amorphous SiO2 surface bearing 4.1 OH groups per nm², trimethoxy(propyl)silane adsorbed, in-plane cell area 1.45 nm² by ωB97M-V//r2SCAN+rVV10 (remark: not checked against measurements; one patch of a glass that a learned potential made; the slab has a lower form) → adsorption energy of the intact molecule, negative when bound -1.47 eV